Computed values

Compound, Space group, Case, Functional, Valence band maximum below the vacuum level [eV]
zinc-blende SiGe, F-43m, "(110) surface, 7.9 Å film, hydrogen-capped", WC, 4.59